{"compound": "antifluorite rubidium oxide", "method": "r2SCAN and r2SCAN+rVV10", "ε∞": 3.25, "ε_ion": 5.59, "refractive index": 1.80, "optical birefringence": 0.000, "reflectance in the transparent region below the gap": 0.082, "electronic polarizability αe [Å³ per formula unit]": 7.66}
{"compound": "YCl3", "space_group": "C2/m", "method": "HSE06", "ε∞": 2.76, "refractive index": 1.66, "optical birefringence": 0.072, "reflectance in the transparent region below the gap": 0.062, "electronic polarizability αe [Å³ per formula unit]": 10.6}
{"compound": "ZnNiGaO4", "space_group": "C2/c", "method": "HSE06", "ε∞": 4.79, "refractive index": 2.19, "optical birefringence": 0.209, "reflectance in the transparent region below the gap": 0.139, "electronic polarizability αe [Å³ per formula unit]": 9.42}
{"compound": "In2BP3O12", "space_group": "P6_3/m", "method": "HSE06", "ε∞": 2.65, "refractive index": 1.63, "optical birefringence": 0.014, "reflectance in the transparent region below the gap": 0.057, "electronic polarizability αe [Å³ per formula unit]": 19.3}
{"compound": "CsHoCoSe3", "space_group": "Cmcm", "method": "r2SCAN+rVV10 and PBEsol+U", "ε∞": 6.82, "ε_ion": 6.14, "refractive index": 2.61, "optical birefringence": 0.651, "reflectance in the transparent region below the gap": 0.199, "electronic polarizability αe [Å³ per formula unit]": 27.3}
{"compound": "CrSiF6·4H2O", "space_group": "P21/c", "method": "HSE06", "ε∞": 2.07, "refractive index": 1.44, "optical birefringence": 0.045, "reflectance in the transparent region below the gap": 0.032, "electronic polarizability αe [Å³ per formula unit]": 11.1}
{"compound": "Dy3NiGaS7", "space_group": "P6_3", "method": "HSE06", "ε∞": 6.59, "refractive index": 2.57, "optical birefringence": 0.057, "reflectance in the transparent region below the gap": 0.193, "electronic polarizability αe [Å³ per formula unit]": 37.7}
{"compound": "B-tantalum pentoxide", "lab value": "Ta2O5 (phase not stated): electronic permittivity = 4.84 (from refractive index squared), refractive index = 2.24 (single crystal, at 514.5 nm)", "method": "r2SCAN", "ε∞": 5.14, "ε_ion": 27.0, "refractive index": 2.27, "optical birefringence": 0.193, "reflectance in the transparent region below the gap": 0.150, "electronic polarizability αe [Å³ per formula unit]": 11.6}
{"compound": "zinc hexafluoroarsenate (Zn(AsF6)2)", "space_group": "P-1", "method": "HSE06", "ε∞": 2.12, "refractive index": 1.46, "optical birefringence": 0.010, "reflectance in the transparent region below the gap": 0.035, "electronic polarizability αe [Å³ per formula unit]": 11.4}
{"compound": "SrCaAl2Si2N6", "space_group": "P1", "method": "r2SCAN", "ε∞": 4.48, "ε_ion": 7.57, "refractive index": 2.12, "optical birefringence": 0.062, "reflectance in the transparent region below the gap": 0.128, "electronic polarizability αe [Å³ per formula unit]": 18.5}
{"compound": "HoNbO4", "space_group": "C2/c", "method": "HSE06", "ε∞": 4.28, "refractive index": 2.07, "optical birefringence": 0.104, "reflectance in the transparent region below the gap": 0.121, "electronic polarizability αe [Å³ per formula unit]": 9.07}
{"compound": "Li8N2Te", "space_group": "I4_1md", "method": "HSE06", "ε∞": 5.40, "refractive index": 2.32, "optical birefringence": 0.003, "reflectance in the transparent region below the gap": 0.159, "electronic polarizability αe [Å³ per formula unit]": 18.6}